Computed values

Calculations on a two-dimensional (2D) nanosheet of HfPtSe$_3$Te [Cm] (1L nanosheet) with rVV10 yield an E$_{form}$ of -0.57 eV/atom.
Calculations on CsTl2NbTe4 [I-42m] with r2SCAN+D3(BJ) yield an E$_{form}$ of -0.60 eV/atom.